Simulation summary

## rhombohedral Sb2Te3, cadmium dopant on an antimony site
hybrid DFT (HSE06) results
d_min(Cd–Te), q = -1: 2.95 Å
Cd displacement from the ideal lattice site, charge state -1: 0.11 Å